With LDA, we obtain for an atomically thin sheet of orthorhombic WSnS4 (Pmmn) (4-layer) a cleavage energy of 0.35 J/m².

With rVV10, we obtain for a sheet of TlCl2Br (Cm) (1 layer) a cleavage energy of 0.22 J/m².

With r2SCAN+D3(BJ), we obtain for an atomically thin sheet of monoclinic Pd3NiSe8 (C2/m) (2-layer) a cleavage energy of 0.66 J/m².

Calculations on an atomically thin sheet of monoclinic Zr2TiTe6 (C2/m) (2-layer) with LDA yield a cleavage energy of 0.31 J/m².

Calculations on a sheet of PtS2Cl2 (C2/m) (1 layer) with rVV10 yield a cleavage energy of 0.35 J/m².

Calculations on a sheet of gamma-H4NBr (P4/nmm) (2 layers) with PET-OMat-S+D3(BJ) (machine-learned potential) yield a cleavage energy of 0.32 J/m².

Calculations on an atomically thin sheet of orthorhombic ScPoBr (Pmmn) (2-layer) with BEEF-vdW yield a cleavage energy of 0.18 J/m².

Calculations on a sheet of NbMoSe2Te2 (Cm) (1 layer) with r2SCAN+D3(BJ) yield a cleavage energy of 0.51 J/m².

With LDA, we obtain for an atomically thin sheet of rhombohedral Sb2SSe2 (R-3m) (2-layer) a cleavage energy of 0.32 J/m².

Calculations on an atomically thin sheet of monoclinic CuBr2 (C2/m) (2-layer) with rev-vdW-DF2 yield a cleavage energy of 0.26 J/m².

With LDA, we obtain for an atomically thin sheet of rhombohedral ZrTe2 (R-3m) (4-layer) a cleavage energy of 0.21 J/m².

Calculations on a sheet of NbS2H (R3m) (4 layers) with HSE06+D3 yield a cleavage energy of 0.35 J/m².